Simulation summary

## monoclinic gallia, Ti–Li defect pair (Ti(Ga)–Li(Ga)), charge +1, spin 1, on the Ga site with 4 O at a mean 1.84 Å and the Ga site with 6 O at a mean 2.00 Å, about C1 symmetry, nucleus: Ga with 4 O at 1.82 to 1.89 Å, 1.89 Å from the atom with the most spin
r²SCAN on HSE06 geometries results
remark: the isotropic part lacks core polarization; in a test radical the isotropic part was over 25% off the all-electron value
isotropic ⁶⁹Ga hyperfine coupling a: -40.2 MHz
axial ⁶⁹Ga hyperfine coupling b (A∥ = a + 2b): 0.69 MHz